Computed values

Crystal, Space group, System, Functional, Remark, me* [m_0]
ordered Sn₀.₂₅Ge₀.₂₅Si₀.₅O₂, Imm2, -, GGA-PBE, -, 0.29
Ba2Pb2Hf2ZrTiO12, Fmmm, -, GGA-PBE, -, 0.87
2H-molybdenum(IV) telluride, -, "isolated sheet, 2 layers thick", r2SCAN+rVV10, doubtful, 0.53
In2GaAl3P6, Cm, -, PW91, doubtful, 0.34
ordered In₀.₅Ga₀.₅S₀.₅Se₀.₅, R3m, "isolated sheet, 2 layers thick", PBE+D3(BJ), -, 0.18
ordered Ba₀.₂₅Ca₀.₇₅FCl, I4mm, -, r2SCAN meta-GGA, -, 0.64
Sn₃S₂Se₄, C2/m, -, DFT-LDA, -, 0.29
Li₃PSe₂S₂, Fmm2, -, GGA-PBE, doubtful, 1.10